First-principles data

[HSE03] La3IrIn3Sn2 in P-62m, #189: elastic stiffness constant C33 = 132.2 GPa, elastic stiffness constant C44 = 61.85 GPa, ν_VRH = 0.224